First-principles data

HSE06 ΔSCF on r2SCAN+rVV10 geometries run on clean (111)-oriented Cu₂O surface, C atom (in C6H16NSi; bonded to 3 H and C; one of 4 alike) of reacted SiH3(NiPr2) (split into C6H16NSi (on Cu and O) and H (on Cu)), adsorbed at an areal density of 0.81/nm² (remark: not checked against measurements; another termination may be more stable; the surface is metastable, as it has a lower form; includes a rearrangement of the slab; other products may be lower) finished: C 1s binding energy minus that of C bonded to 3 H and C in gaseous SiH₃(NiPr₂) = -0.16 eV
r2SCAN on r2SCAN+rVV10 geometries run on clean Ir(111), N atom (in C2H6N; bonded to 2 C, and to 2 Ir of the surface) of the adsorbed product of the step Ti(NMe2)4 → Ti(NMe2)3* + NMe2*, adsorbed at an areal density of 0.98/nm² (remark: the product may have lower forms) finished: Q_Bader of N (ground state) = -1.01 e, Bader charge of N with the core hole (hole charge included) = -1.10 e, number of electrons gained by the adsorbate on core-hole formation from Bader analysis, which overestimates the charge transfer = 0.78
r2SCAN meta-GGA run on Sb-substituted α-Ga₂O₃ (R-3c, 1.56% Sb on the Ga site, 6.5×10²⁰ cm⁻³), periodic dopants in the neutral charge state, lattice vectors of the r2SCAN-relaxed undoped host, spin-orbit effects omitted (remark: not checked against measurements) finished: ΔEV on doping (host-core aligned) = -0.009 eV, Bloch spectral weight of the VB edge = 98 %, antimony character of the valence band edge = 0.1 %
r2SCAN + defect scattering theory run on Al₃Hf [I4/mmm, #139], pair made of the C interstitial and a missing Hf atom (Cᵢ–V_Hf), D0_22 structure (remark: not checked against measurements; probably only metastable against splitting into two defects) finished: isotropic average of the dilute-limit defect resistivity per at.% = 32.0 μΩ cm per at.%, a-axis residual resistivity per atomic percent in the dilute limit = 29.3 μΩ cm per at.%, dilute-limit defect resistivity per at.% for current along c = 37.6 μΩ cm per at.%
r2SCAN meta-GGA run on monoclinic hafnia [P2₁/c, #14], pair made of a Sr substitutional on Hf and the Cu interstitial (Sr_Hf–Cuᵢ), most stable configuration of each charge state (remark: not checked against measurements) finished: V_rel (q = -1, EF = VBM) = 17.1 Å^3, relaxation volume for q = -1, EF at the CBM = 16.2 Å^3, rate of change of the formation energy with equibiaxial tensile strain in (001), charge -1, Fermi level at the top of the valence band = -411 meV/%, linear coefficient of E_f(ε) for uniaxial stress in the [100] direction, ε > 0 in tension, charge state -1, εF at the VBM = -148 meV/%
r2SCAN meta-GGA run on ordinary As-As bond with an additional fluorine atom close to the interface between an Al₂O₃ overlayer and As-terminated GaAs(001), 1.0 Å deep in GaAs, interface 1, top As-terminated GaAs(001)/Al₂O₃ interface (remark: one site in one model; the passivant doesn't stay bonded at the defect; the defect moves or rebonds away from this site; includes a wider rearrangement of the stack; not checked against measurements) finished: energy released on binding a free F atom, with the defect in charge state -1 both before and after = 6.19 eV, energy cost of removing the bound F as a free atom with the Fermi energy at the valence band edge Ev of GaAs = 4.98 eV, binding energy with respect to free atomic fluorine for a mid-gap Fermi level in GaAs (positive means favourable) = 5.41 eV, F removal energy referenced to the free atom at EF = Ev + Eg of GaAs (positive if bound) = 5.83 eV
r2SCAN+rVV10 run on α-cristobalite SiO₂(101) with a single-silanol density of 4.9 nm⁻², band of the bend of OH bonded to Si (the lower in wavenumber of 2 such; one mode per cell) at the reacting site after the step O-HfCl3* + NH3 → O-HfCl2(NH2)* + HCl (earlier: HfCl4 binds at O-H and loses Cl as HCl), slab model with a cell area of 1.6 nm² (remark: the product may have lower forms) finished: relative contribution of the named vibration to the band = 71 %
RPBE//r2SCAN+rVV10 run on H adsorbed on clean Mo(100), coverage 1.3 nm⁻², reaction 1/2 H2(g) → H(surface), in-plane supercell area: 0.79 nm2 (remark: r2SCAN+rVV10 missed its lab check; r2SCAN+rVV10's magnetism here may be an artefact) finished: mean energy change of the reaction on going from zero to this coverage = -0.63 eV